RbK3Pt2C4 (P63mc) was studied in r2SCAN, where its volume equals 24.3 Å³ per atom.
CdNi2O3 (P21/m) was studied in r2SCAN+U, where its magnetic moment equals 0.00 μB per atom.
CaIrO3-type sodium nickel trifluoride was studied in PBE, where its largest atomic moment equals 1.63 μB, its magnetisation equals 0.00 T and its lead of parallel spins over the best other order equals -20 meV per magnetic atom. Measurements on NaNiF3 (perovskite, Pnma) find an ordered moment of 2.2 μB (for Ni, neutron diffraction). Measurements on NaNiF3 (phase not stated) find a saturation moment per atom of 0.0118 μB (in a saturating field, 77 K, weak ferromagnetic moment of canted antiferromagnet).
Ge4Li3Mn4Ni4 (R3m) was studied in r2SCAN, where its volume equals 12.7 Å³ per atom.
Within r2SCAN+rVV10, I5La2 (P21/m) is found to have a density of 5.41 g/cm³, an energy above competing phases of -6 meV/atom and a cohesive energy of 3.97 eV/atom.
Li5SmZn2 (P4/mmm) was studied in r2SCAN, where its density equals 3.27 g/cm³ and its states at Fermi level equals 0.544 per eV per atom.
Within r2SCAN+U, F4NiSn (Fdd2) is found to have a largest altermagnetic splitting of 0.16 eV, a mean altermagnetic splitting of 0.041 eV and a lead of the best altermagnetic order over the best other of 8.3 meV per magnetic atom.
Within r2SCAN+U, Na4CoO4 (Cmcm) is found to have a volume of 13.7 Å³ per atom.
Within r2SCAN+rVV10, Cu3NaTe2 (R-3m) is found to have a density of 6.42 g/cm³, an energy above competing phases of 55 meV/atom and a cohesive energy of 3.37 eV/atom.
Within r2SCAN+U+rVV10, Br2Cl4TcV (C2/m) is found to have a largest atomic moment of 2.19 μB, a magnetisation of 0.00 T and a lead of parallel spins over the best other order of -115 meV per magnetic atom.
Within HSE06, cubic perovskite thallium cadmium trifluoride is found to have a calculated least direct gap of 5.52 eV, a density of 7.05 g/cm³ and an energy above competing phases of -10 meV/atom. As measured, it has a density of 7.309 g/cm³ (perovskite (cubic), 298 K, X-ray).
PdClF (I41) was studied in r2SCAN+rVV10, where its formation energy equals -1.02 eV per atom.